At the WC level, ordered GaP₀.₅As₀.₅ (No. 156) shows a G_VRH of 46.52 GPa, a modulus of elasticity (Hill average) of 115.9 GPa, a C11 of 142.4 GPa, a C12 of 47.64 GPa and a C13 of 33.27 GPa. At the MS2 level, galena (lead sulfide) (No. 225) shows a G_VRH of 32.02 GPa, a modulus of elasticity (Hill average) of 81.43 GPa, a C11 of 144.7 GPa, a C12 of 16.77 GPa, a C44 of 19.36 GPa and a VRH Poisson's ratio of 0.272. Experiment gives PbS (Fm-3m) a shear modulus of 31.9 GPa (galena, 298 K, Voigt-Reuss-Hill average), a Young's modulus of 70.2 GPa (300 K, from measured sound speeds, ultrasonic pulse-echo), a C11 of 127 GPa (galena, single crystal, 298 K), a C12 of 29.8 GPa (galena, single crystal, 298 K), a C44 of 24.8 GPa (cubic) and a Poisson's ratio of 0.28 (galena, isotropic mean value for mineral). At the MACE-MPA-0 (machine-learned potential) level, LiNbO3-type magnesium titanate shows a G_VRH of 75.81 GPa, a modulus of elasticity (Hill average) of 195.6 GPa, a C11 of 296.8 GPa, a C12 of 116.5 GPa, a C13 of 83.86 GPa and a C33 of 245.8 GPa. At the MACE-MPA-0 (machine-learned potential) level, MoFeNi2 (Pmmm) shows a G_VRH of 85.97 GPa, a modulus of elasticity (Hill average) of 224.7 GPa, a highest Gamma-point phonon wavenumber of the calculated cell of 237.0 cm^-1, a VRH Poisson's ratio of 0.307, a longitudinal wave speed c_L in a polycrystal of 5.824 km s⁻¹ and a transverse acoustic velocity v_T in polycrystalline form of 3.076 km s⁻¹.